First-principles data

Calculations on SnWTe4 (Cm) with HSE03 yield a theoretical band gap of 0.00 eV.
With HSE, we obtain for Nb3Ru (Pm-3n) (+0.5% uniaxial strain along [111]) a theoretical band gap of 0.00 eV.